Simulation summary

crystal	space group	system	theory	remark	result	measured
Dy2NCl3	Pbcn, No. 60	-	r2SCAN+rVV10	-	shear modulus of elasticity 31 GPa; elastic modulus 81 GPa	-
K3Na(SO4)2	P-3m1	-	r²SCAN	-	heat of formation -2.03 eV atom⁻¹	-
mercury indium sulfide (Hg5In2S8)	I-4m2, No. 119	(110)-oriented surface	r2SCAN+rVV10	-	surface energy 0.44 J/m²	-
lead hafnium oxide (Pb2HfO6)	Pbcn, No. 60	-	r²SCAN	-	B0 147 GPa	-
intermetallic Co7Ga	Fm-3m, No. 225	-	r²SCAN	-	atomic volume 11.2 Å^3/atom	-
intermetallic MgPt8	I4/mmm, No. 139	-	r²SCAN	-	net magnetization 0.00 μ_B/atom	-
vanadium technetium oxide (VTcO3)	R32, No. 155	(01-12)-oriented surface, on: cation	r2SCAN+U	with the H2O split	E_ads(H2O) on a metal or metalloid ion -1.55 eV	-
intermetallic Ta2W6CoAl	P2/m, No. 10	-	r²SCAN	-	B0 256 GPa	-
hafnium niobium carbide (HfNb2C3)	Immm, No. 71	-	r²SCAN	-	atomic volume 11.6 Å^3/atom	-
intermetallic MgPd2Al	Fm-3m, No. 225	-	r²SCAN	-	heat of formation -0.83 eV atom⁻¹	-
ScBeAlSiC3	P6_3mc, No. 186	-	r²SCAN	-	ρ 3.31 g/cc; signed distance to the hull of all other phases (positive above) 121 meV/atom; cohesive energy 5.91 eV atom⁻¹	-
CuBeGaSeS2	Cc	-	DD-r2SCANH with spin-orbit coupling	-	DD-r2SCANH minimum direct gap minus fundamental gap 0.05 eV	-
magnesium zirconium nitride (MgZr3N)	Pm-3m, No. 221	neutral N monovacancy	r²SCAN	-	vacancy-induced Δμ_tot 0.00 μB	-
LiSr8Cu3(AsO4)7(SO4)	Pm	-	r2SCAN+U	-	heat of formation -2.19 eV atom⁻¹	-
sodium tantalum tungsten nitride (NaTaW2N4)	P6_3/mmc, No. 194	-	r2SCAN+rVV10	-	heat of formation -0.90 eV atom⁻¹	-
Zn8Ta7O24(PO4)	Pm	-	r2SCANh	-	calculated VBM–CBM gap 4.89 eV	-
intermetallic Ti8Fe8Co15	F-43m, No. 216	-	r²SCAN	-	calculated VBM–CBM gap 0.00 eV	-
Cd3AsCl3	Pm, No. 6	-	r2SCAN+rVV10	-	ρ 4.21 g/cc; signed distance to the hull of all other phases (positive above) 71 meV/atom; cohesive energy 2.47 eV atom⁻¹	-
iron palladium	C2/m, No. 12	-	r²SCAN	-	B0 173 GPa	-
intermetallic ReRu2Ir	Cmcm, No. 63	-	r²SCAN	-	net magnetization 0.00 μ_B/atom	-
manganese aluminum silicide (MnAlSi)	I4mm, No. 107	neutral Al monovacancy	r²SCAN	-	vacancy-induced Δμ_tot 3 μB	-
Sc6In5S11	P-3m1	-	r2SCAN+rVV10	-	atomic volume 21.7 Å^3/atom	-
rock-salt BaO	Fm-3m	-	r²SCAN	-	B0 76 GPa	bulk modulus 68.5 GPa
intermetallic Ti6RhGa	F4_132, No. 210	-	r²SCAN	-	heat of formation -0.42 eV atom⁻¹	-